At the r2SCAN with spin–orbit coupling level, C18H16BrNO2 (P-1, #2) shows a valence-band spin-splitting energy of 0.00 meV, a spin-splitting parameter α of the valence band of 0.00 eV Å, a conduction-band spin splitting of 0.00 meV and a spin-splitting coefficient αCB of 0.00 eV Å. At the r2SCAN with spin–orbit coupling level, C3H5N9 (P-1, #2) shows a valence-band spin-splitting energy of 0.00 meV, a spin-splitting parameter α of the valence band of 0.00 eV Å, a conduction-band spin splitting of 0.00 meV and a spin-splitting coefficient αCB of 0.00 eV Å. At the r2SCAN with spin–orbit coupling level, SnTeS4 (P2/m) shows a valence-band spin-splitting energy of 0.00 meV, a spin-splitting parameter α of the valence band of 0.00 eV Å, a conduction-band spin splitting of 0.00 meV and a spin-splitting coefficient αCB of 0.00 eV Å. According to r2SCAN with spin–orbit coupling, C6H8IN3O2 (P-1) has a valence-band spin-splitting energy of 0.00 meV, a spin-splitting parameter α of the valence band of 0.00 eV Å, a conduction-band spin splitting of 0.00 meV and a spin-splitting coefficient αCB of 0.00 eV Å.